First-principles data

Crystal & Space group & Functional & Remark & ΔE_mix vs. Cm GaAlAsSb and Cm BAlAsSb [meV per atom] \\
\hline
GaBAl2As2Sb2 & Cm & rVV10 & doubtful: it includes the strain energy of another functional's geometry & -27.33 \\